Computed values

crystal, symmetry, case, method, energy of formation [eV per atom], observed
CsNdTe2, R-3m, -, HSE06, -1.64, -
Gd8AuGa7O24, "P-1, triclinic", -, r2SCAN, -2.77, -
ScRu4Ge2, P42/mnm, -, PBEsol, -0.35, -
KPt3In5Ga, "Pmmn, orthorhombic", -, r2SCAN+rVV10, -0.48, -
Pt4Cu8Be36H, "P1, triclinic", spin-paired calculation, r2SCAN, -0.23, -
Ni20As17Te8, "P-3m1, trigonal", -, r2SCAN, -0.23, -
Cu15Sb4BTe20, "I-4, tetragonal", -, r2SCAN, -0.05, -
AlO2H, P63/mmc, -, r2SCAN, -2.46, AlO2H (phase not stated): formation enthalpy = -2.5531 eV/atom (298 K)
K2SrTh4Mg6P6N4S, "I4/mmm, tetragonal", -, r2SCAN+rVV10, -1.37, -
Au3Ti6N4, "P3m1, trigonal", -, r2SCAN, -1.34, -
Rb2PtSnSe4, I4/mcm, -, r2SCAN+rVV10, -0.89, -
ordered BeTe0.25S0.75, "Pmn21, orthorhombic", -, r2SCAN, -0.96, -